Simulation summary

crystal, system, functional, zero-point energy [eV]
gaseous Nb(NtBu)Br3⁺, "doublet, cation of: tribromo(tert-butylimido)niobium", ωB97X-D3(BJ), 3.505